a single Cu adatom on Ru(0001) with Ge in a quarter of its top layer by GGA-PBEsol (remark: the added element's arrangement is assumed) => shortest interatomic distance to Ru at the equilibrium adsorption site (lowest in energy) 2.52 Å, elevation above the unadsorbed surface's outermost atom at the energetically lowest site 1.81 Å, q_Bader at the most stable adsorption site 0.04 e, abs(ms) of the adatom from Hirshfeld partitioning, lowest-energy adsorption site 0.00 μ_B
single Cu adatom on uncoated RuAl(110) by rev-vdW-DF2 => shortest interatomic distance to Ru at the equilibrium adsorption site (lowest in energy) 2.46 Å, elevation above the unadsorbed surface's outermost atom at the energetically lowest site 1.91 Å, q_Bader at the most stable adsorption site -0.08 e, abs(ms) of the adatom from Hirshfeld partitioning, lowest-energy adsorption site 0.00 μ_B
isolated Mo adatom on a pseudomorphic Ru monolayer on Ta(110) by GGA-PBEsol (remark: the adatom is metastable, as it's lower once it enters or rearranges the surface; the clean slab's structure differs between functionals; the added element's arrangement is assumed) => shortest interatomic distance to Ru at the equilibrium adsorption site (lowest in energy) 2.35 Å, elevation above the unadsorbed surface's outermost atom at the energetically lowest site 1.11 Å, q_Bader at the most stable adsorption site 0.34 e, abs(ms) of the adatom from Hirshfeld partitioning, lowest-energy adsorption site 0.00 μ_B